Computed values

formula	system	functional	remark	dTS(Ir-O), breaking bond [angstrom]	absolute value of the transition-state imaginary frequency, frozen slab [1/cm]	q_ads(TS), net Bader charge [e]	ΔZPE‡ (forward) [eV]
the reaction Ir(acac)(CO)2* → Ir(CO)2* + acac* on Ir(111) precovered with 3.7 NH per nm²	1.61 nm² cell, acac: acetylacetonate	rev-vdW-DF2	the layer has a lower arrangement that the search missed; the barrier may be far too high, as the path may not begin at the reactant's lowest pose; the layer rearranges into a higher form than its reference, and a lower one may exist; the search may have missed a lower arrangement of the layer; DFT didn't follow the whole path	2.50	46	-0.62	-0.07